Computed values

vdW-DF gives rock-salt MgO a theoretical Eg of 4.39 eV. In the lab, it shows a band gap of 7.8 eV (direct).

HSE06@PBE predicts that the (110) surface plane of clausthalite (PbSe) (17.4 Å thick) has a theoretical Eg of 0.97 eV. In experiments on bulk PbSe (halite, Fm-3m), the band gap is 0.26 eV (298 K).

HSE06@PBE gives a monoclinic Sr₂CN₂Cl₂(010) slab (space group C2/m, monoclinic) (8.5 Å thick) a theoretical Eg of 4.30 eV.

HSE06@PBE gives a (110)-cut slab of BP (film thickness ~10 Å) a theoretical Eg of 1.29 eV.